{"compound": "SnCaAsBr3", "space_group": "#156", "method": "r2SCAN+rVV10", "holes' distance to the next band at their edge [eV]": 0.00, "electrons' least distance to the next band, among the states near their edge [eV]": 2.34, "holes' least distance to the next band, among the states near their edge [eV]": 0.00, "mean electron mass within the layers [mₑ]": 0.12}
{"compound": "Ga2Al7", "space_group": "Cmmm", "method": "DFT (r2SCAN)", "formation energy [eV/atom]": 0.03}
{"compound": "Ba2Mg17", "space_group": "R-3m", "method": "DFT (r2SCAN)", "volume [Å³/atom]": 26.6}
{"compound": "IrCaSi3", "space_group": "#107", "method": "PET-OMAD", "rise of pressure for each kelvin at fixed volume and 300 K by a learned potential [MPa/K]": 4.74}
{"compound": "NbPbSe2", "space_group": "#187", "method": "r2SCAN+rVV10", "net magnetic moment [μB/atom]": 0.00}
{"compound": "Co4MgGe6", "space_group": "#121", "method": "DFT (r2SCAN)", "volume [Å³/atom]": 14.6}
{"compound": "AuKCl3", "space_group": "#87", "method": "r2SCAN+rVV10 with independent particles and HSE06's gap, where absorption reaches 1 per μm", "remark": "by direct transitions alone, 0.07 eV above the indirect gap", "photon energy at which absorption reaches 1 per μm [eV]": 0.77}
{"compound": "CrAuSeS", "space_group": "#160", "method": "DFT (r2SCAN)", "lead of parallel spins over the best other order [meV per magnetic atom]": -4}